[harmonic transition-state theory on r²SCAN+rVV10//rev-vdW-DF2] Rh(CH2CHCH)(CO)2* → Rh(CO)2* + CH2CHCH* on Rh(100) (remark: the same calculation in rev-vdW-DF2 missed its lab check on barriers): log10 of the forward rate constant in s⁻¹ (200 °C) = 11.0, log10 of the forward rate constant in s⁻¹ (300 °C) = 11.4, log10 of the forward rate constant in s⁻¹ (400 °C) = 11.6, log10 of the backward rate constant in s⁻¹ (300 °C, per site at unit coverages) = 8.4